First-principles data

Compound, Case, Method, Remark, Result
amorphous SiO2 film surface with an areal OH density of 4.1/nm², "reaction [CHO2]* + Ru(EtCp)2 → EtCp* + [CHO2]Ru(EtCp) (Ru(EtCp)2 = bis(ethylcyclopentadienyl)ruthenium) at a full inhibitor layer of HCOOH (bound by HCOOH + OH* → CHO2* + H2O; 4.1 per nm²), less one molecule per cell,, A = 1.45 nm², P = 10 Pa", transition-state theory on r2SCAN+rVV10, "not checked against measurements; from a constrained structure, not a true saddle; one patch of a glass that a learned potential made; the constraint may raise the top; the slab has a lower form; with estimated vibrations", "log10 of the prefactor of the reaction from the adsorbed state in s⁻¹ at 250 °C 11.1; log10 k_fwd (k_fwd in s⁻¹, adsorbed reactant) at 250 °C -24.2"
single N-for-O substitution in a low-density model of amorphous InGaZnO4 at 5.53 g/cm³, "on a fourfold-coordinated O site with In neighbors at 2.13, 2.16, 2.22 and 2.34 Å in the defect-free host", r2SCAN meta-GGA, "a learned potential made the glass; not checked against measurements, and a related check on crystals missed; a single hole may be bound too weakly; one site in one model", (+/0) charge transition level below the CBM 0.77 eV; (0/-) charge transition level below the CBM 0.67 eV; (+/0) charge transition level above the VBM 0.48 eV; (0/-) charge transition level above the VBM 0.58 eV
tetragonal (P42/nmc) HfO2, "clamped to the polar phase's (101) plane at +1% biaxial strain, in its own lowest orientation", GGA-PBEsol, not checked against measurements, shortest lattice parameter of the pseudocubic cell 5.046 Å; intermediate pseudocubic lattice constant 5.068 Å; largest of the three pseudocubic cell lengths 5.179 Å
gas-phase reaction SeH(NiPr2) → SeH(NHiPr) + propene, -, ωB97M-V//PBE0-D3(BJ), not checked against measurements, "ΔH^‡(298 K), single step 273.4 kJ/mol; ΔG‡ (298 K, 1 bar), one step 273 kJ/mol; ΔG‡ (500 K, 1 bar), one step 272 kJ/mol; ΔG‡ (700 K, 1 bar), one step 271 kJ/mol"
the reaction Mo(C6H6)2* + O* → Mo(cyclo[CCHCHCHCHCH])(C6H6)* + OH* on Mo(110) precovered with 4.6 O per nm², 1.75 nm² cell, rev-vdW-DF2, this method missed its lab check on clean surfaces' barriers; the clean surface's cell may differ in width, difference in gas-referenced transition-state energy between the covered and clean surfaces (covered − clean) 0.50 eV
"gallium zinc oxide (amorphous, 5 Ga per 1 Zn)", "O atom (neighbours Ga at 1.84 Å (which has 3 O), Ga at 1.87 Å (4 O), Ga at 1.94 Å (5 O); 2.93 Å from the defect) at an O vacancy holding one H (charge 0; as H on metal; the missing O was bonded to 2 Ga and 1 Zn; nearest metals Ga at 1.7 Å, Ga at 1.8 Å, Zn at 2.4 Å, Ga at 2.9 Å and Ga at 3.1 Å)", r2SCAN meta-GGA, a learned potential made the glass; this form is never the stable one in HSE06, Ns↑ − Ns↓ in the atom's PAW sphere 0.005 electrons; p contribution to the atom's net spin in its projector augmented-wave (PAW) sphere 0.057 electrons
"thermal atomic layer deposition of RuAl from Ru(CO)5, followed by Al(CH3)3 and then H2, on the Al-terminated RuAl(100) surface", "doses: 10 Pa for 2 s then 100 Pa for 10 s then 100 Pa for 10 s, with 5 s purges", a mean-field microkinetic model on RPBE//rev-vdW-DF2 (worse than guessing on published processes), "this model missed its lab check; growth from the precursor alone may be false; the model has no sink for the precursor's carbon, so any that stays limits growth; no growth of RuAl, with solid C favoured; that may be false, as this functional puts deposition too far uphill; the co-reactant alone keeps depositing its own metal; not yet steady", net Al GPC at 400 °C 0.12 atoms/nm²; net Ru GPC at 400 °C 0.00 atoms/nm²
gaseous vinyltrimethylsilane (SiMe3(vinyl)), "C atom (bonded to H, C and Si), in the isolated-molecule limit", r2SCAN ΔSCF on r2SCAN+rVV10 geometries, -, "C 1s core ionization energy (vacuum-level reference, calibrated using one measured peak) 289.75 eV; shift in C 1s core ionisation energy relative to carbon attached to 4 H in CH4 gas -1.09 eV; C 1s binding-energy shift excluding final-state relaxation, relative to C coordinated to 4 H in gaseous CH4 0.18 eV; final-state contribution to the C 1s core-level shift relative to C bonded to 4 H in gas-phase CH4 -1.27 eV"